DFT results

Calculations on a Ga atom (bonded to 4 O; 3.08 Å from the defect) at an O vacancy (charge 0; the missing O was bonded to 1 In and 2 Ga; nearest metals Ga at 1.6 Å, In at 2.2 Å, Ga at 3.1 Å, Ga at 3.7 Å and In at 3.8 Å) in amorphous oxide of In and Ga in the atomic ratio 1:1 with r2SCAN (remark: such values missed their lab check; a learned potential made the glass) yield a nuclear quadrupole coupling constant C_Q of ⁷¹Ga of 27.4 MHz and an electric field gradient asymmetry parameter of 0.30.